Computed values

CsAlSe2 (C2/c, monoclinic) by r²SCAN => modulus of rigidity (G) 7 GPa, Young's modulus 19 GPa
Pb4MgSe5 (C2/m, monoclinic) by r²SCAN+rVV10 => crystal density 7.59 g/cm³, energy above the lowest-energy combination of other phases 29 meV atom⁻¹, cohesive energy (E_coh) 3.56 eV per atom
Li2LaY2Ga (P4/mmm, tetragonal) by r²SCAN (remark: the magnetic order is undecided) => largest atomic magnetic moment 0.11 μ_B, magnetic polarization J 0.04 T, absolute spin polarisation at the Fermi level 3 %, energy advantage of parallel spin alignment over the best alternative arrangement 2 meV per magnetic atom
Pa2PbC (P4/nmm) by r²SCAN => enthalpy of formation -0.2 eV per atom
SrPtO3 (Cmcm), temperature: 300 by r²SCAN => r2SCAN-BTE phonon thermal conductivity at 300 K, maximised over all directions 49.73 W m⁻¹ K⁻¹, lattice contribution to the thermal conductivity at 300 K (directional average, single isotope per element, r2SCAN + BTE) 28.91 W m⁻¹ K⁻¹, four-phonon scattering rate of heat-carrying phonons normalized to their total rate at 300 K (Boltzmann equation, r2SCAN functional) 4.8 %, phonon mean-free-path at a normalised accumulated thermal conductivity of 0.5 at 300 K (Peierls–Boltzmann equation, r²SCAN) 56.4 nm, κph,a (300 K, r2SCAN BTE) 49.73 W m⁻¹ K⁻¹, lattice thermal cond. κ_latt ∥ b (T = 300 K, r2SCAN, Boltzmann eq.) 13.44 W m⁻¹ K⁻¹
Ti5WO13 (P-1) by HSE06 => mean atomic volume 11 Å³ per atom
CoNiSiP (Pmc2_1, orthorhombic) by r²SCAN => mean atomic volume 12 Å³ per atom
rock-salt ZrN, spin-orbit: if heavy by phonons alone in r²SCAN, at 300 K => phonon contribution to the electrical resistivity at 300 K at the r2SCAN level, with any spin-orbit coupling (SOC) correction included 14.20 uOhm cm, electron λ_mfp (300 K, r2SCAN, any SOC correction applied) 4.8 nm
TaFeRuIn (F-43m), no spin by r²SCAN+rVV10 => mean atomic volume 15 Å³ per atom
AgCu2PSe4 (Pmn2_1, orthorhombic), temperature: 600, bands: hse06, carriers: holes, doping: 19 by strained cells' stresses (r²SCAN) => longitudinal elastic modulus (AMSET input) 95 GPa
Y2ScS3 (P6_3/mmc, hexagonal) by r²SCAN => bulk modulus B 100 GPa
KSrBiTeO6 (P-1, triclinic), temperature: 300, bands: hse06, carriers: holes, doping: 19 by perturbation theory (r²SCAN) => ion-clamped dielectric constant passed to AMSET 4.7
(SF3)(BF4) (Pnma, orthorhombic), (101) surface plane by r²SCAN => E_surf 0.1 J/m^2
monoclinic GaAlO3 by r²SCAN => ion-clamped dielectric constant (r²SCAN) 3.34
ordered Sn0.2Ge0.8Se (R3m, rhombohedral) by r²SCAN+rVV10 => enthalpy of formation -0.2 eV per atom
Cs3VTe3Se (Pnma, orthorhombic) by HSE06 => calculated direct gap Eg^dir 1.75 eV
CaCuP (P6_3/mmc, hexagonal) by HSE06 with spin-orbit coupling where it matters, over all directions => effective mass of electrons 0.73 mₑ
PtGeO4 (P2/m, monoclinic) by HSE06 => average linear thermal expansion coefficient at 300 K (HSE06, full QHA) 3.4 ×10⁻⁶ K⁻¹, fraction of the positive expansion contribution compensated by NTE modes (mode Grüneisen parameter γi < 0) at 300 K, calculated with HSE06 8 %
Na4Ag3Al10Si4 (I4/mmm, tetragonal) by r²SCAN => net magnetization 0.0 μB/atom
CsRbSn2O3 (R-3m, rhombohedral) by r²SCAN+rVV10 => bulk modulus B 29 GPa
MgSc4Ti11N17 (P1, triclinic) by r²SCAN => mean atomic volume 10 Å³ per atom
ZnBe4Te5 (R3m), temperature: 300 by r²SCAN+rVV10 => κph ∥ c (300 K, BTE, r2SCAN) 15.87 W m⁻¹ K⁻¹
SrAl4SnTe8 (C2) by PBE0 => calculated band gap Eg 2.8 eV
LaMn2ThTe8 (P4mm), wavelength: 633, thickness: 10 by r²SCAN+rVV10 => CIELAB a* − b* 11
MgSi12C12 (P-6m2) by r²SCAN => mean atomic volume 11 Å³ per atom
KMo2O4 (P-1) by HSE06 => enthalpy of formation -1.9 eV per atom
RuOs2Al2Ge3 (P-4n2, tetragonal) by r²SCAN => energy above the lowest-energy combination of other phases 46 meV atom⁻¹
BiMnGaO5 (Pbam, orthorhombic) by r²SCAN+U => mean atomic volume 12 Å³ per atom
InGeAsS (R3m) by r²SCAN => modulus of rigidity (G) 16 GPa, Young's modulus 39 GPa
Mg2As2Te2Se3 (P-3m1, trigonal), temperature: 600, bands: hse06, carriers: electrons, doping: 19 by strained cells' stresses (r²SCAN+rVV10) => longitudinal elastic modulus (AMSET input) 75 GPa
SnBi2 (P-3m1, trigonal) by r²SCAN+rVV10 => bulk modulus B 55 GPa
c-BN, temperature: 300, grain: 20 by r²SCAN => κph ∥ c (300 K, BTE, r2SCAN) 849.69 W m⁻¹ K⁻¹; vs lab value: thermal conductivity 7.4 W/(cm K), or 740 W/(m K) (zinc blende, 300 K, highest experimentally achieved)